First-principles data

* Rb<sub>2</sub>PdP<sub>2</sub> (space group Cmcm), (100) surface plane, 13.0 Å film: HSEsol (remark: doubtful: it includes the strain energy of another functional's geometry) surface energy 0.35 J/m2
* C14 Laves phase KAg<sub>2</sub>: GGA-PBEsol cell volume per atom 23.2 Å³/atom
* In<sub>4</sub>Ga<sub>4</sub>N<sub>7</sub>As (space group Pm), Cd-for-Ga substitution (Cd<sub>Ga</sub>) (site 2 of 4), 12.5% Cd: r²SCAN a 6.066 angstrom, b 3.378 angstrom, lattice parameter c 11.63 angstrom, mean dopant–neighbour distance over the 4 closest atoms 2.297 angstrom, lattice volume change on a per-atom basis 1.883 %
* HfTiRh<sub>6</sub> (space group P4/mmm): SOGGA11 density of states within about 0.4 eV of the Fermi energy 0.917 states/eV per atom
* Ti<sub>2</sub>Ta<sub>4</sub>Nb (space group P-1): HSE (remark: doubtful: it includes the strain energy of another functional's geometry) E<sub>f</sub> 0.04 eV atom⁻¹
* Hf<sub>2</sub>TiGeO<sub>8</sub> (space group P2/m), neutral O vacancy (V<sub>O</sub>) (next to 2 Ge and 1 Hf), 24-atom cell, from the pure elements: GGA-PBEsol defect formation energy 4.80 eV
* double perovskite Sr<sub>2</sub>InNbO<sub>6</sub> (space group P2<sub>1</sub>/c), Zr-for-Nb substitution (Zr<sub>Nb</sub>), 1 in 4: r²SCAN substitution energy 1.17 eV
* tetragonal Zn<sub>2</sub>TiO<sub>4</sub>, Fe-for-Zn substitution (Fe<sub>Zn</sub>) (4-fold site), 1 in 8: GGA-PBEsol (remark: doubtful) calculated max. energy gap near E<sub>F</sub> 1.457 eV; vs expt.: undoped Zn2TiO4 (cubic inverse spinel, Fd-3m): optical gap 3.56 eV (direct Tauc plot, phase assigned within multiphase powder, diffuse reflectance Tauc plot)